At the mBEEF level, a Cs2LiCrBr6(10-10) slab (P-3m1, trigonal) (19.3 Å thick) shows an E_vac − E_CBM of 3.78 eV.
At the LDA level, CdIn8 (I4/mmm, tetragonal) (remark: doubtful: it includes the strain energy of another functional's geometry) shows a formation enthalpy of 0.02 eV atom⁻¹.
At the r2SCAN+SOC level, a TiTaIr2(110) slab (P4/mmm, tetragonal) (10.2 Å thick) shows an average DOS within approximately ±0.2 eV of the Fermi level of 0.700 states/eV per atom.
According to r2SCAN+D3(BJ), a neutral vacancy on the selenium sublattice in HfTiS2Se2 (P2/m, monoclinic) (24-atom supercell) has an average outward displacement of the defect's nearest neighbors of 0.317 Å and a largest host-atom relaxation distance of 0.352 Å.
According to PET-OMat-S (machine-learned potential), a lanthanum dopant on a barium site in BaSrCa2Cu (P2/m, monoclinic) (site fraction 1/6) has a substitutional energy of 0.69 eV.
According to r2SCAN+D3(BJ), the (010) surface of PdCu5Zn6 (Cmmm) (5.7 Å film) has a WF of 4.49 eV.
According to HSE06, a CoAg(10-10) slab (P-3m1, trigonal) (7.0 Å thick) has an average DOS within approximately ±0.2 eV of the Fermi level of 0.293 states/eV per atom, a spin polarization near the Fermi level of -10.62 % and a largest local spin magnetic moment μ_spin of 2.084 μ_B.
At the PBEsol level, a neutral vacancy on the iron sublattice in cubic antiperovskite Fe3ZnC (relative to the pure elements, supercell of 35 atoms) shows a defect formation energy of 1.55 eV.
At the PBEsol level, Ti3Ir2NiSi3 (P-62m) shows a Debye characteristic temperature from elastic data of 410.2 K.
At the SCAN+rVV10 level, Au3Ag (Cmmm, orthorhombic) (remark: doubtful) shows an average DOS within approximately ±0.4 eV of the Fermi level of 0.263 states/eV per atom.
According to r2SCAN+rVV10, a nanosheet of titanium dichloride (TiCl2) (R3m, rhombohedral) (1-layer slab) has an electron effective mass of 1.84 m_e.
At the PET-OMat-S (machine-learned potential) level, Ta16AgAu (C2/m) shows an aggregate shear-wave velocity VS of 1.832 km s⁻¹ and a Debye characteristic temperature from elastic data of 233.7 K.
At the PBEsol level, a neutral boron interstitial in Ba3Zn4Ge2 (C2/m, monoclinic) (27-atom supercell) shows an average DOS within approximately ±0.4 eV of the Fermi level of 0.562 states/eV per atom.
According to HISS, a neutral tin-on-indium antisite defect in Rh6In3B2Sn2 (P-62m, hexagonal) (26-atom supercell) has an average DOS within approximately ±0.4 eV of the Fermi level of 0.239 states/eV per atom.
At the r²SCAN level, a fluorine dopant on an oxygen site in ilmenite-type nickel titanate (site fraction 1/24) (remark: not the ground state) shows a net spin magnetic moment per cell of 15 μ_B and a largest local spin magnetic moment μ_spin of 1.642 μ_B.
At the PET-MAD-S 1.6 (machine-learned potential) level, the (11-20) surface of ZnPbF6 (R-3) (13.1 Å film) shows a γ_surf of 0.65 J m⁻².
At the PET-OMat-S (machine-learned potential) level, Sc4Au2AgGa (R-3m, rhombohedral) shows a G_Hill of 33.12 GPa, an aggregate Young's modulus Y (VRH) of 88.47 GPa, a C11 of 144.2 GPa, a C12 of 66.98 GPa, a C13 of 58.03 GPa and a C33 of 153.3 GPa.
At the HSE06 level, a MnAl2(010) slab (Fddd, orthorhombic) (9.8 Å thick) shows an average DOS within approximately ±0.2 eV of the Fermi level of 0.343 states/eV per atom, a spin polarization near the Fermi level of -36.12 % and a largest local spin magnetic moment μ_spin of 3.708 μ_B.
According to LDA, an indium dopant on a zinc site in Zr3Zn4Se (I4/mcm, tetragonal) (site fraction 1/16) (remark: doubtful: it includes the strain energy of another functional's geometry) has a substitutional energy of 0.36 eV.
At the PBEsol level, a Nb2CSi(11-20) slab (P63/mmc, hexagonal) (4.8 Å thick) shows a γ_surf of 2.65 J m⁻².
At the PBEsol level, an InSbSe3(100) slab (Pnma, orthorhombic) (5.0 Å thick) shows an average nearest-neighbor distance ⟨dNN⟩ of 2.662 Å, a vertical distance between the film's topmost and bottommost nuclei of 3.464 Å and a smallest interatomic separation of 2.586 Å.
According to TASK, a zinc dopant on a lithium site in LiBa2CuP2 (P-6m2, hexagonal) (site fraction 1/4) (remark: doubtful: the moment doesn't fit the electron count, so bands are partly filled on this k-mesh) has a computed energy gap between occupied and unoccupied states of 0.000 eV.
At the HSEsol level, an InAl3P3Sb(11-20) slab (R3m, rhombohedral) (4.1 Å thick) shows a computed bandgap energy of 2.57 eV.
According to PBEsol, Hf3IrAu2Al3 (P-62m, hexagonal) has a bulk modulus B of 162 GPa.
According to r2SCAN+D3(BJ), a NaAlSi(100) slab (P4/nmm, tetragonal) (8.2 Å thick) has a computed lowest direct bandgap of 0.343 eV.
According to AK13, a neutral vacancy on the arsenic sublattice (next to 3 Al and 1 Ga) in Al4GaP3As2 (Cm, monoclinic) (30-atom supercell) has a computed maximum gap around the Fermi energy of 0.576 eV and a computed energy gap between occupied and unoccupied states of 0.521 eV.
At the r²SCAN level, Se substituting for N (site 3 of 3) in Y2C3N6 (C2/m) (1 in 18) shows a net spin magnetic moment per cell of 1 μ_B and a largest local spin magnetic moment μ_spin of 0.125 μ_B.
According to PET-OMat-S (machine-learned potential), an indium dopant on a gallium site (site 2 of 3) in Sr2AgGa4Ge3 (C222, orthorhombic) (site fraction 1/12) has a substitutional energy of 0.28 eV.
At the PBEsol level, an ordered Hf1.5Zr0.5Co(110) slab (Pmc21, orthorhombic) (3.8 Å thick) shows a computed bandgap energy of 0.00 eV.
At the r²SCAN level, a neutral vacancy on the strontium sublattice in LiSrP (P63/mmc, hexagonal) (24-atom supercell) shows an average outward displacement of the defect's nearest neighbors of -0.354 Å and a largest host-atom relaxation distance of 0.777 Å.
At the r2SCAN+D3(BJ) level, a neutral arsenic-on-sulfur antisite defect (6-fold site) in Bi4As2S3 (P-3m1, trigonal) (relative to the pure elements, supercell of 36 atoms) shows a defect formation energy of 1.69 eV.
According to HISS, a GeSi3C3Sn(010) slab (Amm2, orthorhombic) (13.8 Å thick) has a computed bandgap energy of 0.00 eV.